## C11H20N2O3 (P1), at 2 GPa
r2SCAN+D3(BJ) results
longest H–X distance (X = first-shell neighbor): 1.095 Å
volume change: -9.964 %